Computed values

Formula & Symmetry & Theory & Remark & E_form [eV atom⁻¹] \\
\hline
TiVC & I-42d, tetragonal & r2SCAN & - & -0.67 \\
MgSc2Au2 & P4/mbm, tetragonal & BLYP & doubtful: it includes the strain energy of another functional's geometry & -0.75 \\
Mg2Y2Ag3Au & I4mm, tetragonal & r²SCAN+SOC & - & -0.39 \\
PdPt7Te12 & Pm, monoclinic & PET-OMat-S (machine-learned potential) & - & -0.39 \\
CuAg3Hg2Si2S8 & P1, triclinic & HSE06 & - & -0.44 \\
GeTe2 & P4_12_12, tetragonal & AM05 & - & 0.06 \\
Hf3Zn2 & P4/mmm & PET-MAD-S 1.6 (machine-learned potential) & - & -0.19 \\
IrRuPtNiSi4 & Ima2 & PET-OMat-S (machine-learned potential) & - & -0.52 \\